Computed values

N on O's site in amorphous InGaZnO4, at an O site originally bonded to Zn at 1.91 Å, In at 2.16 Å, In at 2.16 Å, In at 2.29 Å, Fermi level at the conduction band minimum, against ½N2 and ½O2
functional: DD-PBE0
remark: a learned potential made the glass; not checked against measurements, and a related check on crystals missed; one site in one model
formation energy (charge +1): 6.73 eV
formation energy (charge -1): 3.58 eV

Mo adatom bearing a cyclic CCHCHCHCHCH ligand on Mo(321)
functional: rev-vdW-DF2
remark: this method missed its lab check
formation energy (against Mo(s), CH4(g) and H2(g)): 4.68 eV

H(ads) on Ru(0001) predosed with O to 5.9 atoms per nm², periodic surface cell of 1.02 square nanometres
functional: rev-vdW-DF2
remark: this method missed its lab check on clean surfaces
formation energy (against H2(g)): -0.31 eV
change in adsorption energy from the clean surface (positive if weaker): 0.30 eV

CHCCCHCHC on Rh(211)
functional: optB88-vdW//rev-vdW-DF2
remark: the same calculation in rev-vdW-DF2 missed its lab check
formation energy (against CH4(g) and H2(g)): 6.07 eV